First-principles data

the Se–Br pair (neutral atoms, isolated) (lowest electronic state found, head-on collision, by centre-of-mass energy) was studied in scalar-relativistic LDA (remark: not checked against measurements), where its distance of closest approach (at 1 eV) equals 1.753 Å, its distance of closest approach (at 3 eV) equals 1.689 Å, its distance of closest approach (at 10 eV) equals 1.547 Å, its distance of closest approach (at 30 eV) equals 1.349 Å, its distance of closest approach (at 100 eV) equals 1.081 Å and its distance of closest approach (at 300 eV) equals 0.831 Å.

an isolated pair of neutral H and W atoms (lowest electronic state found, head-on collision, by centre-of-mass energy) was studied in scalar-relativistic r2SCAN (remark: not checked against measurements), where its distance of closest approach (at 300 eV) equals 0.3688 Å, its distance of closest approach (at 1000 eV) equals 0.2224 Å and its distance of closest approach (at 3000 eV) equals 0.1287 Å.

the Cr–Mo pair (neutral atoms, isolated) (lowest electronic state found, head-on collision, by centre-of-mass energy) was studied in scalar-relativistic ωB97M-V (remark: not checked against measurements), where its distance of closest approach (at 1000 eV) equals 0.589 Å and its distance of closest approach (at 3000 eV) equals 0.4076 Å.

Within scalar-relativistic MP2, the H–Re pair (neutral atoms, isolated) (lowest electronic state found, head-on collision, by centre-of-mass energy) (remark: not checked against measurements; lacks spin-orbit coupling, which matters here) is found to have a distance of closest approach (at 1 eV) of 1.197 Å, a distance of closest approach (at 3 eV) of 1.114 Å, a distance of closest approach (at 10 eV) of 0.954 Å, a distance of closest approach (at 30 eV) of 0.761 Å and a distance of closest approach (at 100 eV) of 0.545 Å.

an isolated pair of neutral H and Kr atoms (lowest electronic state found, head-on collision, by centre-of-mass energy) was studied in scalar-relativistic PBE0 (remark: not checked against measurements), where its distance of closest approach (at 1 eV) equals 1.736 Å, its distance of closest approach (at 3 eV) equals 1.355 Å, its distance of closest approach (at 10 eV) equals 0.990 Å, its distance of closest approach (at 30 eV) equals 0.735 Å, its distance of closest approach (at 100 eV) equals 0.493 Å and its distance of closest approach (at 300 eV) equals 0.3065 Å.

the Cl–Pt pair (neutral atoms, isolated) (lowest electronic state found, head-on collision, by centre-of-mass energy) was studied in scalar-relativistic CCSD(T) (remark: not checked against measurements; lacks spin-orbit coupling, which matters here), where its distance of closest approach (at 1 eV) equals 1.687 Å, its distance of closest approach (at 3 eV) equals 1.626 Å, its distance of closest approach (at 10 eV) equals 1.490 Å, its distance of closest approach (at 30 eV) equals 1.302 Å and its distance of closest approach (at 100 eV) equals 1.059 Å.

Within scalar-relativistic ωB97M-V, an isolated pair of neutral Co and Ni atoms (lowest electronic state found, head-on collision, by centre-of-mass energy) (remark: not checked against measurements) is found to have a distance of closest approach (at 1000 eV) of 0.524 Å and a distance of closest approach (at 3000 eV) of 0.3734 Å.

Within scalar-relativistic Hartree-Fock, the W–Re pair (neutral atoms, isolated) (lowest electronic state found, head-on collision, by centre-of-mass energy) (remark: not checked against measurements; lacks spin-orbit coupling, which matters here) is found to have a distance of closest approach (at 3 eV) of 1.980 Å, a distance of closest approach (at 10 eV) of 1.691 Å, a distance of closest approach (at 30 eV) of 1.448 Å and a distance of closest approach (at 100 eV) of 1.201 Å.

the V–Ni pair (neutral atoms, isolated) (lowest electronic state found, head-on collision, by centre-of-mass energy) was studied in scalar-relativistic MP2 (remark: not checked against measurements; far from CCSD(T), as second order isn't enough), where its distance of closest approach (at 1 eV) equals 1.473 Å, its distance of closest approach (at 3 eV) equals 1.381 Å, its distance of closest approach (at 10 eV) equals 1.257 Å and its distance of closest approach (at 30 eV) equals 1.111 Å.

Within scalar-relativistic LDA, the Be–Ga pair (neutral atoms, isolated) (lowest electronic state found, head-on collision, by centre-of-mass energy) (remark: not checked against measurements) is found to have a distance of closest approach (at 1000 eV) of 0.3021 Å and a distance of closest approach (at 3000 eV) of 0.1834 Å.

Within scalar-relativistic Hartree-Fock, an isolated pair of neutral Al and Cu atoms (lowest electronic state found, head-on collision, by centre-of-mass energy) (remark: not checked against measurements) is found to have a distance of closest approach (at 1000 eV) of 0.452 Å and a distance of closest approach (at 3000 eV) of 0.2995 Å.

the Y–W pair (neutral atoms, isolated) (lowest electronic state found, head-on collision, by centre-of-mass energy) was studied in scalar-relativistic ωB97M-V (remark: not checked against measurements; lacks spin-orbit coupling, which matters here), where its distance of closest approach (at 1 eV) equals 1.877 Å, its distance of closest approach (at 3 eV) equals 1.784 Å, its distance of closest approach (at 10 eV) equals 1.621 Å, its distance of closest approach (at 30 eV) equals 1.420 Å and its distance of closest approach (at 100 eV) equals 1.171 Å.

the Pd–I pair (neutral atoms, isolated) (lowest electronic state found, head-on collision, by centre-of-mass energy) was studied in scalar-relativistic Hartree-Fock (remark: not checked against measurements), where its distance of closest approach (at 1000 eV) equals 0.724 Å and its distance of closest approach (at 3000 eV) equals 0.522 Å.

an isolated pair of neutral Li and W atoms (lowest electronic state found, head-on collision, by centre-of-mass energy) was studied in scalar-relativistic LDA (remark: not checked against measurements; lacks spin-orbit coupling, which matters here), where its distance of closest approach (at 1 eV) equals 1.705 Å, its distance of closest approach (at 3 eV) equals 1.526 Å, its distance of closest approach (at 10 eV) equals 1.216 Å, its distance of closest approach (at 30 eV) equals 0.983 Å and its distance of closest approach (at 100 eV) equals 0.737 Å.

Within scalar-relativistic CCSD(T), an isolated pair of neutral H and Si atoms (lowest electronic state found, head-on collision, by centre-of-mass energy) (remark: not checked against measurements) is found to have a distance of closest approach (at 1000 eV) of 0.1094 Å.

a neutral Cr atom interacting with a second neutral Cr atom in vacuum (lowest electronic state found, head-on collision, by centre-of-mass energy) was studied in scalar-relativistic ωB97M-V (remark: not checked against measurements), where its distance of closest approach (at 1000 eV) equals 0.507 Å and its distance of closest approach (at 3000 eV) equals 0.3416 Å.

an isolated pair of neutral P and Rb atoms (lowest electronic state found, head-on collision, by centre-of-mass energy) was studied in scalar-relativistic PBE0 (remark: not checked against measurements), where its distance of closest approach (at 1000 eV) equals 0.520 Å and its distance of closest approach (at 3000 eV) equals 0.3427 Å.

an isolated pair of neutral Mg and Fe atoms (lowest electronic state found, head-on collision, by centre-of-mass energy) was studied in scalar-relativistic ωB97M-V (remark: not checked against measurements), where its distance of closest approach (at 1000 eV) equals 0.4266 Å and its distance of closest approach (at 3000 eV) equals 0.2808 Å.

Within scalar-relativistic ωB97M-V, the Ti–Rh pair (neutral atoms, isolated) (lowest electronic state found, head-on collision, by centre-of-mass energy) (remark: not checked against measurements) is found to have a distance of closest approach (at 1000 eV) of 0.591 Å and a distance of closest approach (at 3000 eV) of 0.407 Å.

Within scalar-relativistic r2SCAN, the Zn–Br pair (neutral atoms, isolated) (lowest electronic state found, head-on collision, by centre-of-mass energy) (remark: not checked against measurements) is found to have a distance of closest approach (at 1000 eV) of 0.588 Å and a distance of closest approach (at 3000 eV) of 0.4091 Å.

the Mn–Sb pair (neutral atoms, isolated) (lowest electronic state found, head-on collision, by centre-of-mass energy) was studied in scalar-relativistic Hartree-Fock (remark: not checked against measurements), where its distance of closest approach (at 1 eV) equals 2.303 Å, its distance of closest approach (at 3 eV) equals 2.079 Å, its distance of closest approach (at 10 eV) equals 1.756 Å, its distance of closest approach (at 30 eV) equals 1.444 Å, its distance of closest approach (at 100 eV) equals 1.139 Å and its distance of closest approach (at 300 eV) equals 0.866 Å.

the Ga–Bi pair (neutral atoms, isolated) (lowest electronic state found, head-on collision, by centre-of-mass energy) was studied in scalar-relativistic r2SCAN (remark: not checked against measurements; lacks spin-orbit coupling, which matters here), where its distance of closest approach (at 1 eV) equals 2.015 Å, its distance of closest approach (at 3 eV) equals 1.885 Å, its distance of closest approach (at 10 eV) equals 1.667 Å, its distance of closest approach (at 30 eV) equals 1.432 Å and its distance of closest approach (at 100 eV) equals 1.163 Å.

the He–Tl pair (neutral atoms, isolated) (lowest electronic state found, head-on collision, by centre-of-mass energy) was studied in scalar-relativistic LDA (remark: not checked against measurements), where its distance of closest approach (at 300 eV) equals 0.490 Å, its distance of closest approach (at 1000 eV) equals 0.3105 Å and its distance of closest approach (at 3000 eV) equals 0.1884 Å.

the Cl–Ba pair (neutral atoms, isolated) (lowest electronic state found, head-on collision, by centre-of-mass energy) was studied in scalar-relativistic CCSD(T) (remark: not checked against measurements), where its distance of closest approach (at 1000 eV) equals 0.593 Å and its distance of closest approach (at 3000 eV) equals 0.4019 Å.

the Si–Xe pair (neutral atoms, isolated) (lowest electronic state found, head-on collision, by centre-of-mass energy) was studied in scalar-relativistic LDA (remark: not checked against measurements), where its distance of closest approach (at 1 eV) equals 2.191 Å, its distance of closest approach (at 3 eV) equals 1.995 Å, its distance of closest approach (at 10 eV) equals 1.720 Å, its distance of closest approach (at 30 eV) equals 1.438 Å, its distance of closest approach (at 100 eV) equals 1.100 Å and its distance of closest approach (at 300 eV) equals 0.813 Å.

the H–Mg pair (neutral atoms, isolated) (lowest electronic state found, head-on collision, by centre-of-mass energy) was studied in scalar-relativistic CCSD(T) (remark: not checked against measurements), where its distance of closest approach (at 1 eV) equals 1.203 Å, its distance of closest approach (at 3 eV) equals 1.081 Å, its distance of closest approach (at 10 eV) equals 0.861 Å, its distance of closest approach (at 30 eV) equals 0.593 Å, its distance of closest approach (at 100 eV) equals 0.3435 Å and its distance of closest approach (at 300 eV) equals 0.2043 Å.

Within scalar-relativistic Hartree-Fock, the Cd–Hf pair (neutral atoms, isolated) (lowest electronic state found, head-on collision, by centre-of-mass energy) (remark: not checked against measurements) is found to have a distance of closest approach (at 300 eV) of 0.965 Å, a distance of closest approach (at 1000 eV) of 0.727 Å and a distance of closest approach (at 3000 eV) of 0.535 Å.

the H–Ba pair (neutral atoms, isolated) (lowest electronic state found, head-on collision, by centre-of-mass energy) was studied in scalar-relativistic Hartree-Fock (remark: not checked against measurements), where its distance of closest approach (at 1000 eV) equals 0.2161 Å and its distance of closest approach (at 3000 eV) equals 0.1151 Å.

the Re–Pb pair (neutral atoms, isolated) (lowest electronic state found, head-on collision, by centre-of-mass energy) was studied in scalar-relativistic MP2 (remark: not checked against measurements), where its distance of closest approach (at 300 eV) equals 1.040 Å.

the Br–Kr pair (neutral atoms, isolated) (lowest electronic state found, head-on collision, by centre-of-mass energy) was studied in scalar-relativistic PBE0 (remark: not checked against measurements), where its distance of closest approach (at 1 eV) equals 2.377 Å, its distance of closest approach (at 3 eV) equals 2.108 Å, its distance of closest approach (at 10 eV) equals 1.779 Å, its distance of closest approach (at 30 eV) equals 1.458 Å, its distance of closest approach (at 100 eV) equals 1.136 Å and its distance of closest approach (at 300 eV) equals 0.859 Å.

the Ru–Ag pair (neutral atoms, isolated) (lowest electronic state found, head-on collision, by centre-of-mass energy) was studied in scalar-relativistic ωB97M-V (remark: not checked against measurements), where its distance of closest approach (at 1000 eV) equals 0.697 Å and its distance of closest approach (at 3000 eV) equals 0.4982 Å.

an isolated pair of neutral Li and C atoms (lowest electronic state found, head-on collision, by centre-of-mass energy) was studied in scalar-relativistic r2SCAN (remark: not checked against measurements), where its distance of closest approach (at 1000 eV) equals 0.1348 Å and its distance of closest approach (at 3000 eV) equals 0.0615 Å.